DFT results

## CaHfN₂ (R3̄m)
r2SCAN, quasi-harmonic to first order results
r2SCAN-calculated average linear thermal expansivity at T = 300 K: 8.7 10⁻⁶/K
r²SCAN mean coefficient of linear thermal expansion (CLTE) between 300 and 1000 K: 9.9 10⁻⁶/K
average Grüneisen parameter at 300 K (r2SCAN): 1.85
r2SCAN thermal pressure coefficient at 300 K: 4.64 MPa/K

## CaYBiSe4 (P2/m)
r2SCAN, quasi-harmonic to first order results
r2SCAN-calculated average linear thermal expansivity at T = 300 K: 12.1 10⁻⁶/K
r²SCAN mean coefficient of linear thermal expansion (CLTE) between 300 and 1000 K: 12.5 10⁻⁶/K
average Grüneisen parameter at 300 K (r2SCAN): 1.10
r2SCAN thermal pressure coefficient at 300 K: 1.51 MPa/K

## Sr₄PtO₆ (R3̄c)
r2SCAN, quasi-harmonic to first order results
r2SCAN-calculated average linear thermal expansivity at T = 300 K: 11.7 10⁻⁶/K
r²SCAN mean coefficient of linear thermal expansion (CLTE) between 300 and 1000 K: 12.8 10⁻⁶/K
average Grüneisen parameter at 300 K (r2SCAN): 1.53
r2SCAN thermal pressure coefficient at 300 K: 3.56 MPa/K

## Zr₂Mo₂C₃ (C2/m)
r2SCAN, quasi-harmonic to first order results
r2SCAN-calculated average linear thermal expansivity at T = 300 K: 5.3 10⁻⁶/K
r²SCAN mean coefficient of linear thermal expansion (CLTE) between 300 and 1000 K: 6.4 10⁻⁶/K
average Grüneisen parameter at 300 K (r2SCAN): 1.35
r2SCAN thermal pressure coefficient at 300 K: 3.26 MPa/K